Simulation summary

1. amorphous In-Ga oxide (In:Ga = 2:1), O atom (bonded to 2 In and 1 Ga; 1.89 Å from the defect) at interstitial H (charge +1; as a hydroxyl; nearest metals In at 2.5 Å, In at 2.7 Å, In at 2.7 Å, In at 2.8 Å and In at 2.9 Å): LAK on r²SCAN geometries (remark: such values missed their lab check; a learned potential made the glass) ¹⁷O C_Q 4.12 MHz
2. interstitial O near the interface of SiO2 on the polar faces of GaN, 0.2 Å into the GaN from interface 1, the Ga face, (0001), of GaN against SiO2, bonded to 4 Ga at charge +2, bonded to 3 Ga at charge -2: HSE06 hybrid DFT (remark: one site in one model; includes a wider rearrangement of the stack; the defect moves or rebonds away from this site; its depth differs with its charge; this method missed its lab check; includes rebonding) total mass-weighted displacement, +1/0 20.1 amu^½ Å
3. Co(iPr-dad)2 adsorbed on Si-terminated CoSi2(111) precovered with 16.1 Si per nm², 1.49 nm² cell, iPr-dad: 1,4-diisopropyl-1,4-diazabutadiene: RPBE//rev-vdW-DF2 (remark: the same calculation in rev-vdW-DF2 missed its lab check on clean surfaces) adsorption energy (negative values indicate binding) 0.40 eV
4. Cl diffusion along the coincidence interface of Ir(111) with N-terminated TiN(111), matched at 16:13 surface cells, rotated by 13.9°, TiN strained by 0.8% and 0.8%: r2SCAN meta-GGA (remark: this method missed its lab check; an idealized interface) ΔE_seg (reference: most stable solute site in bulk Ir, negative = segregation favored) -3.77 eV
5. a-GeSe2, one NH3 molecule, lowest-energy interstitial site of one cell, centre 2.51 Å from the nearest pristine host atom, shortest contact with the host N···Se 2.71 Å: PBE0-D3(BJ) on r²SCAN+rVV10 geometries (remark: not checked against measurements; a learned potential made the glass; counted from a lower form of the glass) E(host + dissolved gas) − E(host) − E(free gas) -0.66 eV
6. substitutional Sb on the Ni site in amorphous Ni55W45, averaged over sites: r2SCAN meta-GGA (remark: not checked against measurements; a learned potential made the glass) ΔE_sub, reference: bulk Sb, bulk Ni 0.93 eV
7. Si(110) with H termination away from the reaction site, reaction GeH4(g) → GeH3* + H* (dissociative adsorption) at two top atoms that face each other across a trough (bare Si and bare Si), surface cell area 1.25 nm²: transition-state theory on RPBE//r²SCAN+rVV10 (remark: r2SCAN+rVV10 missed its lab check on barriers; a barrierless path may exist; the saddle may be that of another motion) common logarithm of the barrier-crossing frequency per free site, in s⁻¹, from the gas at 1 Torr and 400 °C 0.2, common logarithm of the barrier-crossing frequency per free site, in s⁻¹, from the gas at 1 Torr and 600 °C 0.8, common logarithm of the barrier-crossing frequency per free site, in s⁻¹, from the gas at 1 Torr and 800 °C 1.3, common logarithm of the barrier-crossing frequency per free site, in s⁻¹, from the gas at 1 Torr and 1000 °C 1.6
8. amorphous multicomponent oxide with In, Ga and Zn cations in a mole ratio of 2:1:3, O atom (neighbours Zn at 1.94 Å (which has 4 O), Ga at 1.96 Å (5 O), Zn at 2.03 Å (4 O), Zn at 2.06 Å (5 O); 3.04 Å from the defect) at an O vacancy holding one H (charge +1; as H on metal; the missing O was bonded to 1 In and 2 Zn; nearest metals Zn at 1.8 Å, In at 2.0 Å, Zn at 2.6 Å, Zn at 3.4 Å and Zn at 3.4 Å): r²SCAN ΔSCF (remark: not checked against measurements; a learned potential made the glass; without the cell's charged background, about 0.2 eV higher per unit of positive charge) ΔBE(O 1s) relative to the O mean in the defect-free film 0.67 eV
9. monoclinic HfO2 in #14, N-Y pair (N(O)–Y(Hf)), charge -1, spin 1/2, on the O site with 4 Hf at a mean 2.20 Å, about C1 symmetry, nucleus: O with 4 Hf at 2.12 to 2.30 Å, 2.6 Å from the atom with the most spin: HSE06 hybrid DFT (remark: this charge is never the stable one) ¹⁷O A-tensor eigenvalue of smallest magnitude -7.67 MHz, principal component of A(¹⁷O) with the second-largest magnitude -7.80 MHz, largest-magnitude principal value of the ¹⁷O hyperfine tensor -23.5 MHz, A_iso^core(¹⁷O) 4.01 MHz
10. CdTe, Ga at the Cd position: r²SCAN+rVV10 N_unpaired (q = +1) 0.0, N_unpaired (q = 0) 1
11. α-cristobalite SiO2(101) with 4.9 single silanols per nm², band of the O-H stretch of weakly hydrogen-bonded OH bonded to Si (the higher in wavenumber of 2 such; one mode per cell) at the reacting site before the step Hf-O-H* + AlMe3 → Hf-O-AlMe2* + CH4 (earlier: HfCl4 binds at O-H and loses Cl as HCl, then H2O replaces the grafted group's Cl with OH, releasing HCl (three times)), 1.6 nm² cell: DFT (PBEsol) (remark: such values missed their lab check in r2SCAN+rVV10) band position (harmonic approximation) 3617 1/cm
12. reaction Ir(EtCp)(chd)* → Ir(cyclo[CH2CHCHCHCHCH])(EtCp)* + H* on Ir(211) precovered with 7.7 CO per nm², 1.82 nm² cell, chd: 1,3-cyclohexadiene: optB88-vdW//rev-vdW-DF2 (remark: the same calculation in rev-vdW-DF2 missed its lab check on clean surfaces' barriers; the clean surface's value is doubtful) transition-state energy relative to that on the clean surface, both referenced to the gas phase 2.96 eV